Calculated properties

Formula  Space group  System  Method  Remark  Result
Cu2ZnSiS2Se2  Fmm2  at 8 GPa  MS2  -  hole mass (harmonic mean over directions) 0.482 m_e
Cs2InCrCl6  Fm-3m  -  PBEsol  not the ground state  hole mass (harmonic mean over directions) 0.464 m_e; shear modulus (Hill average) 10.89 GPa; Young's modulus (Hill average) 28.27 GPa; elastic constant C11 51.03 GPa; elastic constant C12 9.50 GPa; elastic constant C44 6.85 GPa
C6Al2Cl10N2S4  P-1  -  PBEsol+D3(BJ)  doubtful  hole mass (harmonic mean over directions) 2.716 m_e
Rb5CuAs2  R-3m  -  r2SCAN  -  hole mass (harmonic mean over directions) 1.304 m_e